DFT results

* Sr₃FeRuO₇ [I4mm, no. 107]: HSE06 maximum absolute site-projected moment within Fe spheres 3.89 Bohr magnetons, maximum absolute site-projected moment within Ru spheres 1.45 Bohr magnetons, maximum absolute site-projected moment within O spheres 0.29 Bohr magnetons
* Ba2CeNiO5 [Cmc21]: HSE06 maximum absolute site-projected moment within Ni spheres 1.60 Bohr magnetons
* ZnCrP₂O₇ [P2₁/c, no. 14]: HSE06 maximum absolute site-projected moment within Cr spheres 3.14 Bohr magnetons
* Nb₂WO₆ [P4₂/mnm, no. 136]: HSE06 maximum absolute site-projected moment within W spheres 1.19 Bohr magnetons, maximum absolute site-projected moment within Nb spheres 0.27 Bohr magnetons